Computed values

C12H12N2O6 [P-1] was studied in r²SCAN+rVV10 shifted to the HSE06 gap, where its refractive index at 589 nm (at 29° from a) equals 1.49, its refractive index at 589 nm (at 28° from b) equals 1.86 and its refractive index at 589 nm (at 30° from c) equals 1.98.
TiCoZn [Cmcm] was studied in DFT (r2SCAN), where its plasma frequency equals 3.58 eV, its rms Fermi velocity equals 3.52 ×10⁵ m/s, its resistivity times mean free path equals 14.5 ×10⁻¹⁶ Ω m², its lowest plasma frequency equals 2.55 eV, its highest plasma frequency equals 4.18 eV and its resistivity times mean free path along best axis equals 11.2 ×10⁻¹⁶ Ω m².
Within r²SCAN+U+rVV10 shifted to the HSE06 gap, RbKV2Br8 [R-3, no. 148] is found to have a refractive index at long wavelengths of 1.78, an electronic permittivity of 3.17, a refractive index at 589 nm of 1.84, a birefringence at long wavelengths of 0.002, a birefringence at 589 nm of 0.003 and a Abbe number of 17.
La2MgCo2 [P4/mbm, no. 127] was studied in DFT (r2SCAN), where its field gradient Vzz (La) equals 4.32 ×10²¹ V/m², its field gradient's asymmetry (La) equals 0.80, its quadrupole coupling size (La) equals 21.5 MHz, its highest NQR line (La) equals 4.30 MHz, its field gradient Vzz (Mg) equals 0.65 ×10²¹ V/m² and its field gradient's asymmetry (Mg) equals 0.00.
Within r²SCAN+rVV10, La3Bi2Te [P-3m1, no. 164] is found to have a nearest neighbours (La–Bi) of 3.27 Å and a nearest neighbours (La–Te) of 3.29 Å.
Rh2CrGa [Fm-3m, no. 225] was studied in DFT (r2SCAN), where its states at the Fermi level equals 0.96 per eV per atom.
Rh4Zn5Ge [C2/m, no. 12] was studied in DFT (r2SCAN), where its bulk modulus equals 170 GPa.
Within r²SCAN+U, Mn3Fe3(PO4)4 [P21, no. 4] is found to have a magnetic moment of 0.04 μB per atom.